Simulation summary

Within r2SCAN shifted to the HSE06 gap, Ca₅AlTi₃NbSi₅O₂₅ (P-1) is found to have a n(589 nm) at 37° from the a axis of 1.88, a 589 nm refractive index for polarization 38° off the c-axis of 1.90 and a RI at 589 nm (vibration direction 5° from b) of 2.03.